Simulation summary

Crystal; Symmetry; Theory; Result
Ga4Ta2Sc; No. 139; PBEsol; bulk modulus K 138 GPa
Ti4MoGa; P4/mcc; PBEsol; lowest q = 0 optical phonon frequency ν_opt (minus sign if imaginary) -47.78 cm⁻¹